Simulation summary

RPBE run on Pt diffusion along the coincidence interface of Cu(111) with β-Si₃N₄(0001), surface cell ratio 9:1, misorientation 0°, ε1 = -0.3% and ε2 = -0.3% in Si₃N₄ (remark: the same calculation in r2SCAN missed its lab check; an idealized interface; may depend on the cell's width) finished: Pt interstitial(cy) migration barrier along [1̄01] = 1.97 eV, Pt interstitial(cy) migration barrier along [12̄1] = 1.97 eV